reaction of NiCl2 with CH3OH to form Ni(CH3O)Cl and HCl in the gas phase
functional: collision-limit rate theory on CCSD(T)//ωB97X-D3(BJ)
remark: the same calculation in ωB97M-V missed its lab check on rates; no saddle was found, and the real rate may be far lower; a large T1 diagnostic
upper bound on log10(k_∞/cm³ molecule⁻¹ s⁻¹) at 100 °C: -16.1
upper bound on log10(k_∞/cm³ molecule⁻¹ s⁻¹) at 200 °C: -14.5
upper bound on log10(k_∞/cm³ molecule⁻¹ s⁻¹) at 300 °C: -13.5
upper bound on log10(k_∞/cm³ molecule⁻¹ s⁻¹) at 400 °C: -12.8

formation of MoO(SiCl3)Cl3 from MoOCl4 and SiCl2 via gas-phase insertion
functional: collision theory for hard spheres 5 Å across
remark: not checked against measurements; no saddle was found, and the real rate may be far lower; may be far slower at low pressure; a second search found a slower path, over a saddle
upper bound on log10(k_∞/cm³ molecule⁻¹ s⁻¹) at 100 °C: -9.6
upper bound on log10(k_∞/cm³ molecule⁻¹ s⁻¹) at 200 °C: -9.5
upper bound on log10(k_∞/cm³ molecule⁻¹ s⁻¹) at 300 °C: -9.5
upper bound on log10(k_∞/cm³ molecule⁻¹ s⁻¹) at 400 °C: -9.5

vapor-phase conversion of ZrCl4 and AlH(CH3)2 into ZrHCl3 and Al(CH3)2Cl by exchange of ligands
functional: collision-limit rate theory on r2SCAN-D4//ωB97X-D3(BJ)
remark: not checked against measurements; no saddle was found, and the real rate may be far lower
upper bound on log10(k_∞/cm³ molecule⁻¹ s⁻¹) at 100 °C: -13.1
upper bound on log10(k_∞/cm³ molecule⁻¹ s⁻¹) at 200 °C: -12.1
upper bound on log10(k_∞/cm³ molecule⁻¹ s⁻¹) at 300 °C: -11.5
upper bound on log10(k_∞/cm³ molecule⁻¹ s⁻¹) at 400 °C: -11.0

reaction of CoCl2 with HI to form CoClI and HCl in the gas phase
functional: collision-limit rate theory on r2SCAN-D4//ωB97X-D3(BJ)
remark: the same calculation in ωB97M-V missed its lab check on rates; no saddle was found, and the real rate may be far lower
upper bound on log10(k_∞/cm³ molecule⁻¹ s⁻¹) at 100 °C: -9.6
upper bound on log10(k_∞/cm³ molecule⁻¹ s⁻¹) at 200 °C: -9.5
upper bound on log10(k_∞/cm³ molecule⁻¹ s⁻¹) at 300 °C: -9.5
upper bound on log10(k_∞/cm³ molecule⁻¹ s⁻¹) at 400 °C: -9.4

vapor-phase conversion of In(CH3)3 and AlCl3 into In(CH3)2Cl and Al(CH3)Cl2 by exchange of ligands
functional: collision theory for hard spheres 5 Å across
remark: not checked against measurements; no saddle was found, and the real rate may be far lower; the pair may be trapped as a complex
upper bound on log10(k_∞/cm³ molecule⁻¹ s⁻¹) at 100 °C: -9.6
upper bound on log10(k_∞/cm³ molecule⁻¹ s⁻¹) at 200 °C: -9.5
upper bound on log10(k_∞/cm³ molecule⁻¹ s⁻¹) at 300 °C: -9.5
upper bound on log10(k_∞/cm³ molecule⁻¹ s⁻¹) at 400 °C: -9.5

vapor-phase conversion of MoCl4 and BH3 into MoHCl3 and BH2Cl by exchange of ligands
functional: collision-limit rate theory on PBE0-D3(BJ)//ωB97X-D3(BJ)
remark: not checked against measurements; no saddle was found, and the real rate may be far lower
upper bound on log10(k_∞/cm³ molecule⁻¹ s⁻¹) at 100 °C: -9.3
upper bound on log10(k_∞/cm³ molecule⁻¹ s⁻¹) at 200 °C: -9.2
upper bound on log10(k_∞/cm³ molecule⁻¹ s⁻¹) at 300 °C: -9.2
upper bound on log10(k_∞/cm³ molecule⁻¹ s⁻¹) at 400 °C: -9.1

gas-phase reaction Si(OCH3)3(CH2CH2CH3) + Si(O)(OSiH3)3 → Si(OCH3)3(CH2CHCH3) + Si(OH)(OSiH3)3, second reactant: a molecular model of a non-bridging oxygen, which is an Si-O radical; surface modeled: silica
functional: collision theory for hard spheres 5 Å across
remark: not checked against measurements; no saddle was found, and the real rate may be far lower; a second search found a slower path, over a saddle
upper bound on log10(k_∞/cm³ molecule⁻¹ s⁻¹) at 100 °C: -9.6
upper bound on log10(k_∞/cm³ molecule⁻¹ s⁻¹) at 200 °C: -9.6
upper bound on log10(k_∞/cm³ molecule⁻¹ s⁻¹) at 300 °C: -9.5
upper bound on log10(k_∞/cm³ molecule⁻¹ s⁻¹) at 400 °C: -9.5

vapor-phase conversion of CuI and Si2H6 into CuH and SiH3SiH2I by exchange of ligands
functional: collision-limit rate theory on PW6B95-D3(BJ)//ωB97X-D3(BJ)
remark: not checked against measurements; no saddle was found, and the real rate may be far lower
upper bound on log10(k_∞/cm³ molecule⁻¹ s⁻¹) at 100 °C: -21.1
upper bound on log10(k_∞/cm³ molecule⁻¹ s⁻¹) at 200 °C: -18.6
upper bound on log10(k_∞/cm³ molecule⁻¹ s⁻¹) at 300 °C: -16.9
upper bound on log10(k_∞/cm³ molecule⁻¹ s⁻¹) at 400 °C: -15.7

vapor-phase conversion of TaF5 and AlCl3 into TaClF4 and AlCl2F by exchange of ligands
functional: collision-limit rate theory on PBE0-D3(BJ)//ωB97X-D3(BJ)
remark: not checked against measurements; no saddle was found, and the real rate may be far lower; the pair may be trapped as a complex
upper bound on log10(k_∞/cm³ molecule⁻¹ s⁻¹) at 100 °C: -10.0
upper bound on log10(k_∞/cm³ molecule⁻¹ s⁻¹) at 200 °C: -9.9
upper bound on log10(k_∞/cm³ molecule⁻¹ s⁻¹) at 300 °C: -9.8
upper bound on log10(k_∞/cm³ molecule⁻¹ s⁻¹) at 400 °C: -9.7

vapor-phase oxidative insertion of the acetylacetonate complex Ir(acac) into CH3CH2I yielding Ir(C2H5)(acac)I, acac: acetylacetonate
functional: collision theory for hard spheres 5 Å across
remark: not checked against measurements; no saddle was found, and the real rate may be far lower; may be far slower at low pressure; a second search found a slower path, over a saddle; backside and radical paths weren't searched
upper bound on log10(k_∞/cm³ molecule⁻¹ s⁻¹) at 100 °C: -9.7
upper bound on log10(k_∞/cm³ molecule⁻¹ s⁻¹) at 200 °C: -9.6
upper bound on log10(k_∞/cm³ molecule⁻¹ s⁻¹) at 300 °C: -9.6
upper bound on log10(k_∞/cm³ molecule⁻¹ s⁻¹) at 400 °C: -9.5

vapor-phase conversion of HfI4 and Al(CH3)2Cl into HfClI3 and Al(CH3)2I by exchange of ligands
functional: collision-limit rate theory on PW6B95-D3(BJ)//ωB97X-D3(BJ)
remark: not checked against measurements; no saddle was found, and the real rate may be far lower
upper bound on log10(k_∞/cm³ molecule⁻¹ s⁻¹) at 100 °C: -9.7
upper bound on log10(k_∞/cm³ molecule⁻¹ s⁻¹) at 200 °C: -9.6
upper bound on log10(k_∞/cm³ molecule⁻¹ s⁻¹) at 300 °C: -9.6
upper bound on log10(k_∞/cm³ molecule⁻¹ s⁻¹) at 400 °C: -9.5

protonolysis channel of the gas-phase AlCl3 + HN(CH3)2 reaction leading to Al(N(CH3)2)Cl2 + HCl
functional: collision-limit rate theory on ωB97M-V//ωB97X-D3(BJ)
remark: this method missed its lab check on rates; no saddle was found, and the real rate may be far lower; the pair may be trapped as a complex
upper bound on log10(k_∞/cm³ molecule⁻¹ s⁻¹) at 100 °C: -17.5
upper bound on log10(k_∞/cm³ molecule⁻¹ s⁻¹) at 200 °C: -15.9
upper bound on log10(k_∞/cm³ molecule⁻¹ s⁻¹) at 300 °C: -14.9
upper bound on log10(k_∞/cm³ molecule⁻¹ s⁻¹) at 400 °C: -14.2